formula	symmetry	case	functional	ionization potential [eV]
(001)-oriented monoclinic GeSi₂ surface	C2/m	hydrogen-terminated film, 4.5 Å thick	GGA-PBE	5.05